First-principles data

* ordered K<sub>1.5</sub>Na<sub>0.5</sub>Zn<sub>6</sub>O<sub>7</sub> (space group Pm), substitutional lithium on the zinc site (LiZn): r2SCAN+rVV10, against HSE06's band edges E<sub>A</sub> − E<sub>V</sub> 1.16 eV, ionisation energy of the defect's deepest level with respect to the closer band edge 1.16 eV
* GeLaPb (space group Cmcm), (010)-oriented surface: r2SCAN meta-GGA surface formation energy 0.62 J/m^2